First-principles data

With r2SCAN, we obtain for the (110) facet of Sc-Ag-Cd compound ScAg₂Cd (space group #225) a work function of 4.01 eV.

With r2SCAN+rVV10, we obtain for the (010) facet of lanthanum zinc oxide (La₃ZnO) (space group #74) a surface energy of 1.04 J/m2.

Calculations on the (21-30) surface of TaRhGa (space group P63/mmc) with r2SCAN yield a work function of 5.03 eV.

With r2SCAN, we obtain for the Dy-Hg-Tl compound Dy₃Hg₅Tl (space group #193) (remark: 4f moments left out) a magnetic moment of 0.00 μB/atom.

Calculations on the (10-1) facet of cobalt thorium telluride (CoTh₃Te₂) (space group #12) (without spin polarization) with r2SCAN yield a surface energy of 0.79 J/m2.

With r2SCAN, we obtain for lanthanum yttrium sulfide (LaY₃S₆) (space group #11) a density of 4.12 g/cm³, an energy above competing phases of -11 meV/atom and a cohesive energy of 5.86 eV/atom.

With a fit to the RPA's screening (on r2SCAN's bands), we obtain for NaInGeSe4 (space group I-4) an inverse range of the screening of 1.15 Å⁻¹.

Calculations on scandium cobalt telluride (Sc₁₂Co₆Te) (space group #204) with r2SCAN yield a volume of 19.2 Å³/atom.

Calculations on HfGe₂O₆ (space group #15) with the study of doping limits (r2SCAN, against HSE06's band edges) yield a n-type doping limit below the conduction-band bottom of 0.93 eV.

Calculations on a dilute Ag solute in TaRu7 (space group P-6m2) with PBEsol yield a heat of solution of Ag of 1.21 eV, a heat of solution of Ag at saturation of 1.21 eV and a change of volume by one atom of Ag of 2.4 Å³.

Calculations on magnesium nickel oxide (Mg₃NiO₄) (space group #221) with r2SCAN+U, with HSE06's ε∞ yield a static dielectric constant of 10.0.

Calculations on barium tin sulfide (BaSnS₃) (space group #19) with HSE06 yield a calculated band gap of 3.30 eV.

With r2SCAN+rVV10, we obtain for Ruddlesden-Popper Ba₂ZrO₄ (space group #139) a Debye mean of the sound speeds of 3.49 km/s, a highest sound speed in any direction of 6.25 km/s, a lowest sound speed in any direction of 2.71 km/s, an acoustic impedance of a polycrystal of 35.0 MRayl and a least lattice thermal conductivity at 300 K by Cahill's model of 0.91 W/(m K).

With r2SCAN, we obtain for Zn7Pd(O2)8 (space group R-3) a formation energy of -0.77 eV/atom.

With the study of a defect in HSE06 (with r2SCAN's lattice and size correction), we obtain for the point defect Br_O in barium tin oxide (Ba₄Sn₃O₁₀) (space group #64) a defect's donor level by HSE06, below the conduction-band bottom of 1.05 eV, a defect's acceptor level by HSE06, above the valence-band top of 3.67 eV and a defect's deepest level by HSE06, from the nearer band edge of 1.05 eV.

Calculations on the (109) facet of Ta-W-Mo compound Ta₄W₂Mo₃ (space group #139) with r2SCAN yield a surface energy of 3.04 J/m2.